Calculated properties

CaPt3O6 (Immm)
functional: r2SCAN, at 300 K with vibrations
V(300 K) from r2SCAN with phonon contributions: 11.70 Å^3/atom

MgIn2SnO6 (Ibca), temperature: 300, bands: hse06, carriers: electrons, doping: 19
functional: strained cells' levels (r2SCAN, without spin-orbit coupling)
electron deformation potential: 5.3 eV

ScZrN2 (R-3m), spin-orbit: if heavy
functional: phonons alone in r2SCAN, at 300 K
electron-phonon resistivity ρe-ph at T = 300 K: 13.47 uOhm cm
conduction-electron mean free path at 300 K calculated with r2SCAN plus any correction for spin-orbit interaction: 8.0 nm

Nb3Ag (Pm-3n)
functional: r2SCAN+rVV10
density ρ: 9.09 g/cm^3
E_hull (compound itself excluded from the hull): 192 meV atom⁻¹
cohesive energy per atom: 5.68 eV atom⁻¹
density of states at the Fermi energy: 1.20 per eV per atom

spinel LiNi2O4
functional: r2SCAN
remark: the magnetic order is undecided
maximum local magnetic moment: 0.49 Bohr magnetons
saturation magnetization: 0.00 T
magnitude of the spin polarization at the Fermi level: 0.00 %

K2Fe(SeO3)2 (R-3m)
functional: r2SCAN+U
net spin moment: 0.0 Bohr magnetons per atom

TlGaTe2 (I4/mcm)
functional: r2SCAN
density ρ: 6.92 g/cm^3
E_hull (compound itself excluded from the hull): -69 meV atom⁻¹
cohesive energy per atom: 2.82 eV atom⁻¹

chalcopyrite LiGaTe2 (I-42d)
functional: r2SCAN+rVV10
E_f: -0.7 eV atom⁻¹

Cu3Au3Ta2Te8 (R3m), temperature: 900, bands: hse06, doping: 19
functional: Boltzmann transport at a constant relaxation time (r2SCAN's bands fitted to HSE06's, with spin-orbit coupling)
Seebeck coefficient at 900 K and an electron concentration of 10¹⁹ cm⁻³ in the constant relaxation time approximation: -541 μV/K
conductivity effective mass m*c for 10¹⁹ cm⁻³ n-type doping at 900 K: 2.39 m₀
Nv*K* (n-type, 10¹⁹ cm⁻³, 900 K): 0.9
power factor S²σ at optimal electron doping at 900 K for a relaxation time of 10 fs: 22.6 μW/(cm K²)
peak thermoelectric power factor (PF) for electrons along the most favorable axis at 900 K with a constant relaxation time of 10 fs: 25.5 μW/(cm K²)
n-type power factor anisotropy at 900 K (best-axis peak over worst-axis value at the same doping): 1.2

SrCuAsH (P4/nmm)
functional: r2SCAN+rVV10, for the best-conducting or the mean polarisation
energy of the first plasmon for the polarisation of highest conductivity or averaged over polarisations: 1.62 eV

Cs4Hg3ZnGa4Te12 (C2/c)
functional: r2SCAN
shear modulus: 10 GPa
elastic modulus (E): 25 GPa

Mo2TcSi (P42/mmc), (211) face
functional: r2SCAN
vacuum work function: 4.3 eV